First-principles data

Q: What does PBE give for a neutral F interstitial in alpha-LiAlO2 [R-3m] (28-atom cell)?
A: The total spin magnetic moment of the cell is 1 Bohr magnetons and the maximum site-projected spin moment is 0.424 Bohr magnetons.

Q: What does HSE06@PBE give for a two-dimensional crystal of rhombohedral Sb2Se2Te [No. 160] (1 layer thick) (remark: doubtful)?
A: The ionisation energy is 5.61 eV.

Q: What does PBE give for a (11-20)-oriented hexagonal CoAg surface [No. 187] (t_film = 6.8 Å)?
A: The spin polarisation in the vicinity of the Fermi level is -66.39 % and the maximum site-projected spin moment is 1.810 Bohr magnetons.

Q: What does PBE give for orthorhombic TiCrH [No. 38]?
A: The transverse elastic wave velocity in the polycrystal is 3.524 km s⁻¹ and the Debye temperature (elastic) is 543.3 K.